Computed values

formula  symmetry  system  functional  remark  result
α-LaB3O6  -  -  DFT-r2SCAN  -  vibrational free energy at 50 K 111 meV/atom; vibrational free energy at 100 K 110 meV/atom; vibrational free energy at 200 K 103 meV/atom; vibrational free energy at 298 K 92 meV/atom; vibrational free energy at 600 K 28 meV/atom; vibrational free energy at 1000 K -104 meV/atom
Hg2O(NO3)  P21/c  -  r²SCAN and r²SCAN+rVV10  -  maximum polar-mode LO frequency ω_LO 1417 cm-1
3R graphite (C)  -  for T = 300 K  r²SCAN+rVV10  Its ground state's k-mesh showed a gap that its calculated bands lack, so these runs had an insulator's smearing and k-points, and their numbers may be far off  frequency at which the normalised accumulated lattice thermal conductivity reaches 50% 335 cm-1; frequency at which the normalised accumulated lattice thermal conductivity reaches 90% 732 cm-1
SrLa2Ta2N6  I4/mmm  at 600 K  DFT-r2SCAN  -  a-axis lattice thermal conductivity 3.5 W m-1 K-1; lattice thermal conductivity along [010] 3.5 W m-1 K-1; lattice thermal conductivity along the c axis 1.4 W m-1 K-1
alpha-GaO(OH)  -  for T = 300 K  DFT-r2SCAN  -  median phonon group velocity (heat-carrying modes, κ_max direction) 2.9 km/s; median relaxation time of heat-carrying phonons along the highest-κ direction 5.3 ps
Sr2CoMoO6  P-1  -  r²SCAN+U  -  energy above the convex hull 0.0 meV/atom; density ρ 5.71 g/cm³
Ba4Zr3S10  I4/mmm  -  HSE06 + spin-orbit coupling  -  Seebeck coefficient at zero doping and T = 600 K -759 uV/K; Seebeck coefficient at zero doping and T = 900 K -506 uV/K
Ti4TaC5  I4/m  -  DFT-r2SCAN  -  maximum phonon wavenumber 786 cm-1; average phonon frequency ⟨ω⟩ 434 cm-1; Debye temp. (from avg. phonon frequency) 832 K; width of the largest phonon bandgap 85 cm-1; phonon zero-point energy E_ZP 80.7 meV/atom; c_V(298 K) 0.399 J/(g K)
SrTeSe2  Pm  hole carriers  r²SCAN + spin-orbit coupling  The undoped crystal's own electrons and holes change the coefficient by 10 μV/K or more up to 10¹⁸ per cm³ at 600 K and up to 10¹⁹ at 900 K, and the second set's often at heavier doping and lower temperature too. Those values, of which some even have their sign reversed, hang on the gap, and on giving electrons and holes the same relaxation time. r2SCAN usually makes a gap too narrow. HSE06 gives these bands a gap of 0.78 eV  thermopower S with 1e+18 carriers/cm³ at 600 K 415 uV/K; thermopower S with 1e+19 carriers/cm³ at 600 K 361 uV/K; thermopower S with 1e+20 carriers/cm³ at 600 K 190 uV/K; thermopower S with 1e+21 carriers/cm³ at 600 K 78 uV/K
AlSiS  R-3m  electron carriers  r²SCAN + spin-orbit coupling  The undoped crystal's own electrons and holes change the coefficient by 10 μV/K or more up to 10¹⁸ per cm³ at 900 K, and the second set's often at heavier doping and lower temperature too. Those values hang on the gap, and on giving electrons and holes the same relaxation time. r2SCAN usually makes a gap too narrow. HSE06 gives these bands a gap of 1.47 eV  thermopower S with 1e+18 carriers/cm³ at 600 K -635 uV/K; thermopower S with 1e+19 carriers/cm³ at 600 K -437 uV/K; thermopower S with 1e+20 carriers/cm³ at 600 K -242 uV/K; thermopower S with 1e+21 carriers/cm³ at 600 K -79 uV/K
high-pressure δ-V2O5  -  for T = 600 K  DFT-r2SCAN  -  frequency at which the normalised accumulated lattice thermal conductivity reaches 50% 105 cm-1; frequency at which the normalised accumulated lattice thermal conductivity reaches 90% 421 cm-1
ordered Mg0.5Hg0.5S  P3m1  electron carriers  r²SCAN + spin-orbit coupling  -  thermopower S with 1e+18 carriers/cm³ at 900 K -407 uV/K; thermopower S with 1e+19 carriers/cm³ at 900 K -219 uV/K; thermopower S with 1e+20 carriers/cm³ at 900 K -80 uV/K
eulytite-type Bi4Ge3O12  -  Ge 3d core-level photoemission, reference: germanium, in space group 227  DFT-r2SCAN  -  binding energy below the valence band edge 28.51 eV; XPS chemical shift -0.85 eV; initial-state shift -1.77 eV; final-state contribution to the core-level shift 0.92 eV
CuGeO3  C2/m  for T = 600 K  r²SCAN+rVV10  -  frequency at which the normalised accumulated lattice thermal conductivity reaches 50% 77 cm-1; frequency at which the normalised accumulated lattice thermal conductivity reaches 90% 239 cm-1
Cs2Ag2ZrTe4  C222  -  r²SCAN and r²SCAN+rVV10  -  refractive index n_a (E ∥ a) 2.446; refractive index for light polarized along the b axis 2.286; n_c 2.421
AgIn3Sb2Te2  P-4m2  hole carriers  HSE06 + spin-orbit coupling  -  thermopower S with 1e+18 carriers/cm³ at 900 K -93 uV/K; thermopower S with 1e+19 carriers/cm³ at 900 K 261 uV/K; thermopower S with 1e+20 carriers/cm³ at 900 K 194 uV/K; thermopower S with 1e+21 carriers/cm³ at 900 K 72 uV/K